Computed values

r2SCAN meta-GGA run on K3Cu3FeF12 (R-3) finished: largest local moment = 3.97 μ_B, volume magnetization μ_0M = 0.00 T, min(E_non-FM) − E_FM = -15 meV per magnetic atom
r²SCAN+D4 with independent particles and HSE06's gap, at 589 nm run on PtC₂O₂Cl₂ (Cmcm), gap: HSE06, wavelength: 589, thickness: 500 finished: sub-direct-gap refractive index n(589 nm) = 1.83, optical birefringence at λ = 589 nm (provided ħω is below the direct bandgap) = 0.256
GGA-PBE run on K₅AuO₂I₂ (Pbam) finished: mass density = 3.85 g/cm^3, energy above the lowest-energy combination of other phases = -16 meV atom⁻¹, cohesive energy = 2.87 eV per atom
GGA-PBEsol run on Li2HgS2 (I4/mmm) finished: volume = 26.3 Å3/atom
r2SCAN meta-GGA run on TaV3B8 (P6/mmm) finished: mass density = 7.18 g/cm^3, energy above the lowest-energy combination of other phases = 20 meV atom⁻¹, cohesive energy = 6.71 eV per atom, electronic density of states at the Fermi level N(E_F) = 0.38 per eV per atom
r2SCAN meta-GGA run on CaMg₂AlN₃ (P6₃mc) finished: volume = 12.4 Å3/atom
r²SCAN+U run on RbMo₃F₆ (C2/m) finished: E_f = -2.08 eV per atom
r2SCAN meta-GGA run on YNi₅Ge₃ (Cmcm) finished: E_f = -0.48 eV per atom
r²SCAN+U run on FeTi₂VO₇ (Cc) finished: volume = 10.2 Å3/atom
HSE06 hybrid DFT run on AgPb2ReO6 (P-1) finished: calculated E_g^dir = 3.23 eV
r2SCAN meta-GGA run on Sr₂MnFeSn₂ (P4/nmm) finished: largest local moment = 4.23 μ_B, volume magnetization μ_0M = 0.00 T, magnitude of the spin polarization at the Fermi level = 0.0 %, min(E_non-FM) − E_FM = -204 meV per magnetic atom
r²SCAN+U run on Sr₃Co₂O₆ (Imm2) finished: E_f = -2.27 eV per atom
r2SCAN meta-GGA run on Nb3B2 (P4/mbm) finished: bulk modulus = 245 GPa
r2SCAN meta-GGA run on VCoB₂ (Amm2) finished: volume = 8.5 Å3/atom
HSE06 with spin-orbit coupling run on LiTiPtIn (F-43m) finished: E_g,dir − E_g (HSE06+SOC) = 0.48 eV, HSE06 energy gap without minus with spin-orbit interaction = -0.01 eV
r2SCAN meta-GGA run on NaInS (P4/nmm) finished: mass density = 3.81 g/cm^3, energy above the lowest-energy combination of other phases = 225 meV atom⁻¹
HSE06 hybrid DFT run on Mg2SnF6 (P-31m) finished: calculated E_g^dir = 5.64 eV
r2SCAN meta-GGA run on Cr₃AlB₄ (Pmmm) finished: mass density = 5.38 g/cm^3, energy above the lowest-energy combination of other phases = -5 meV atom⁻¹, cohesive energy = 5.23 eV per atom, electronic density of states at the Fermi level N(E_F) = 0.20 per eV per atom
HSE06 hybrid DFT run on Lu3Zn2P3S2 (R3m) finished: calculated E_g^dir = 2.33 eV
r2SCAN meta-GGA run on TlIn5S8 (C2/m) finished: volume = 23.9 Å3/atom
GGA-PBE run on Sr₂Ca₃Y₄O₁₁ (C2/m) finished: volume = 14.9 Å3/atom
HSE06 hybrid DFT run on Ba₃Tm₄O₉ (R3) finished: mass density = 7.87 g/cm^3, energy above the lowest-energy combination of other phases = -8 meV atom⁻¹
GGA-PBE run on full-Heusler Sr₂AuBi finished: volume = 32.2 Å3/atom
r2SCAN meta-GGA run on aragonite-type LaBO₃ finished: shear modulus G = 52 GPa, elastic modulus = 135 GPa
r2SCAN meta-GGA run on Hf₅TaOs₃Cu (P4/nmm) finished: shear modulus G = 68 GPa, elastic modulus = 182 GPa
r2SCAN meta-GGA run on Sr2Bi2O3S2 (C2) finished: E_f = -1.82 eV per atom
HSE06 hybrid DFT run on CuBe₂AlSe₄ (Cmc2₁) finished: total magnetic moment per atom = 0.00 μ_B/atom
HSEsol run on K₄S₅ (Cm) finished: E_f = -0.90 eV per atom
GGA-PBE run on SrHgSn (P6₃mc) finished: E_f = -0.56 eV per atom
r2SCAN meta-GGA run on L12 ScRh₃ finished: total magnetic moment per atom = 0.00 μ_B/atom
r2SCAN meta-GGA run on AgBiHf₂O₆ (R3) finished: mass density = 9.47 g/cm^3, cohesive energy = 6.05 eV per atom
r²SCAN+U run on RhBO₃ (R-3c) finished: E_f = -1.85 eV per atom